silanol-terminated alpha-cristobalite SiO2 (101) surface, 4.9 OH nm⁻², all single silanols, etch step (*O)3SiH + H2O(g) → (*O)2SiH(OH) + *OH (H2O breaking the Si-O back bond), surface unit cell of 1.63 nm²; transition-state theory on ωB97M-V//r2SCAN+rVV10 (remark: r2SCAN+rVV10 missed its lab check on barriers); log10 of the rate of crossing the barrier in s⁻¹ (from the gas at 1 Torr, per free site, 25 °C): -19.3; log10 of the rate of crossing the barrier in s⁻¹ (from the gas at 1 Torr, per free site, 250 °C): -10.2; log10 of the rate of crossing the barrier in s⁻¹ (from the gas at 1 Torr, per free site, 600 °C): -5.2; log10 of the rate constant of crossing the barrier in s⁻¹ (from the adsorbed state, 25 °C): -18.5; log10 of the rate constant of crossing the barrier in s⁻¹ (from the adsorbed state, 250 °C): -5.4; log10 of the rate constant of crossing the barrier in s⁻¹ (from the adsorbed state, 600 °C): 1.6
adatom of N on the S face of free-standing Janus 2H-MoSSe monolayer; HSE06 hybrid DFT; most stable charge with Fermi level in mid gap: 0.00 e; highest stable charge: 1 e; lowest stable charge: -1 e
non-crystalline In–Ga–Zn oxide with [In]:[Ga]:[Zn] = 2:2:1, O atom (bonded to 2 In and 2 Ga; to 1 In and 2 Ga without the defect; 3.95 Å from the defect) at interstitial H (charge +1; as a hydroxyl; nearest metals Ga at 2.3 Å, Zn at 2.5 Å, Zn at 2.9 Å, In at 3.0 Å and In at 3.1 Å); r2SCAN meta-GGA (remark: not checked against measurements; a learned potential made the glass; without the cell's charged background, about 0.2 eV higher per unit of positive charge; with the core hole its sign may differ); initial-state O 1s binding-energy shift (relative to its element's mean in the defect-free film): 0.49 eV; initial-state O 1s binding-energy shift (relative to the same atom without the defect): 0.00 eV
amorphous InGaZnO4, O atom (bonded to 1 In, 1 Ga and 2 Zn at 1.88 to 2.35 Å), defect-free, quenched sample 7; r2SCAN with semicore states (remark: such values missed their lab check; a learned potential made the glass); quadrupole coupling C_Q of ¹⁷O: 1.61 MHz
C6* (chain) → CCCCC* + C* on Si-terminated NiSi2(111), chain-C6: a chain of bare carbon atoms; harmonic transition-state theory on optB88-vdW//rev-vdW-DF2 (remark: the same calculation in rev-vdW-DF2 missed its lab check on barriers; the surface itself rearranges; no saddle, and the path may rise further); log10 of the forward rate constant in s⁻¹ (200 °C): -4.4; log10 of the forward rate constant in s⁻¹ (300 °C): -0.8; log10 of the forward rate constant in s⁻¹ (400 °C): 1.6; log10 of the backward rate constant in s⁻¹ (300 °C, per site at unit coverages): 13.1
reactant complex of the gas-phase abstraction Ni(tmeda)Cl2 + H → Ni(CH3N(CH2)CH2CH2N(CH3)CH3)Cl2 + H2, doublet; tmeda: tetramethylethylenediamine; ωB97X-D3(BJ); C-H distance (bond that the reaction breaks): 1.10 Å; C-H Mayer bond order (bond that the reaction breaks): 0.95; H-H distance (bond that the reaction forms): 2.66 Å; H-H Mayer bond order (bond that the reaction forms): 0.00
antipolar orthorhombic (Pbca) Hf0.5Zr0.5O2 with Gd on 6.25% of the cation sites and compensating vacancies on 1.56% of the O sites, clamped to the polar phase's (001) plane at -1% biaxial strain, in its own lowest orientation, one quasi-random Hf15Zr15Gd2O63 cell; r2SCAN+rVV10 (remark: not checked against measurements; 4f levels left out); theoretical band gap (counting any defect levels): 3.9 eV
clean Mo(110), reaction MoO2(acac)2 → C10H13MoO6* + H* (by C-H scission; MoO2(acac)2 = bis(acetylacetonato)dioxomolybdenum) at a full inhibitor layer of (dimethylamino)trimethylsilane (bound by SiMe3(NMe2) → SiC5H14N* + ½ H2; 2.0 per nm²), less one molecule per cell,, cell footprint 1.54 nm², gas pressure set to 10 Pa; transition-state theory on r2SCAN+rVV10 (remark: not checked against measurements; with estimated vibrations); log10 of the net rate per site in s⁻¹, ignoring competing reactions (150 °C): 4.2; log10 of the net rate per site in s⁻¹, ignoring competing reactions (250 °C): 4.1; log10 of the net rate per site in s⁻¹, ignoring competing reactions (350 °C): 4.1
Zr site occupied by Al in a stack of amorphous ZrO2 between two TiN(001) contacts with an extra 5.2 O per nm², in amorphous ZrO2, 8.4 Å from the outermost electrode layer at interface 1, site with 6 O nearest neighbours, areal density 8.6×10¹³ cm⁻²; r2SCAN meta-GGA (remark: one site in one model; includes a wider rearrangement of the stack; not checked against measurements); formation energy at the electrode's Fermi level (against fcc Al and hcp Zr): 2.01 eV
gas-phase dissociative electron attachment e⁻ + SiMe2Cl → SiMeCl⁻ + CH3; r2SCAN-D4//ωB97X-D3(BJ) (remark: not checked against measurements); thermochemical threshold energy at 0 K: 1.49 eV
β-Si3N4 (space group P63/m), Gd on Si's site; DD-RSH-CAM (remark: this method missed its lab check on levels); zero phonon line (electron capture at charge 0): 5.14 eV; relaxation energy (electron capture at charge 0): 1.93 eV; emission peak if radiative (electron capture at charge 0): 3.21 eV; emission width at 300 K (electron capture at charge 0): 0.92 eV
gaseous YF⁺, doublet, cation of: yttrium monofluoride; ωB97X-D3(BJ); Y-F distance: 1.889 Å